Calculated properties

## a-InGaZnO₄ at a low density of 5.53 g/cm³, Zn atom (bonded to 4 O at 1.88 to 2.06 Å), pristine structure from quench run 4
HSE06 on r²SCAN geometries results
remark: such values missed their lab check; a learned potential made the glass
⁶⁷Zn quadrupole coupling constant (C_Q): -27.6 MHz